First-principles data

At the r2SCAN+rVV10 level, wurtzite AlN alloyed with Sc at 33.3% of the cation sites (zero stress, one Al32Sc16N48 special quasirandom structure (SQS)) shows a volume per cation site of 23.01 Å³, a c/a ratio of 1.532 and a mean internal parameter u of 0.3949.

According to LAK on r2SCAN geometries, an O atom (bonded to 1 In and 3 Zn; 3.87 Å from the defect) at interstitial H (charge -1; as H on metal; nearest metals In at 1.8 Å, Zn at 1.9 Å, In at 2.5 Å, In at 2.8 Å and Zn at 2.8 Å) in amorphous InZnO_x (In/Zn = 1/1) (remark: such values missed their lab check; a learned potential made the glass; usually not the lowest form at this charge) has a quadrupole coupling C_Q of ¹⁷O of -1.33 MHz.